First-principles data

We ran DFT-LDA on sulfur-site tellurium (Te(S)) (next to 1 Ag, 2 In and 1 Sn) in AgIn3Sn2S8 (space group R3m) (1 out of 16) and found that its density of states N(E) averaged over approximately E_F ± 0.4 eV is 0.117 states/eV per atom.
When TiTaW2Co12 (space group Amm2) is calculated with EV93, the density of states N(E) averaged over approximately E_F ± 0.4 eV is 0.926 states/eV per atom.
When tin-site yttrium (Y(Sn)) in L12 Ni3Sn (1 out of 8) is calculated with r2SCAN+SOC, the density of states N(E) averaged over approximately E_F ± 0.4 eV is 0.805 states/eV per atom.
When Zn substituting for Ga (10-fold site) in CaAg6Ga4 (space group P-6m2) (25% Zn) is calculated with HSE06 hybrid DFT, the density of states N(E) averaged over approximately E_F ± 0.4 eV is 0.294 states/eV per atom.
When V substituting for Ti in Ti2MnSe6 (space group C2/m) (1 in 6) is calculated with DFT-LDA, the density of states N(E) averaged over approximately E_F ± 0.4 eV is 0.444 states/eV per atom, the near-E_F spin polarization is 22.28 %, the total spin moment per cell is 10.15 Bohr magnetons and the largest local magnetic moment (spin contribution) is 3.285 Bohr magnetons.
We ran r2SCAN+D3(BJ)-ATM on Sc6RuP2 (space group P31m) and found that its density of states N(E) averaged over approximately E_F ± 0.4 eV is 0.958 states/eV per atom.
When copper-site bismuth (Bi(Cu)) in SrCu2O3 (space group Cmmm) (1 out of 12) is calculated with HSE06 hybrid DFT, the density of states N(E) averaged over approximately E_F ± 0.4 eV is 0.226 states/eV per atom.
We ran vdW-DF3-opt1 on Sc3Ga (space group Pm-3m) and found that its density of states N(E) averaged over approximately E_F ± 0.4 eV is 1.348 states/eV per atom.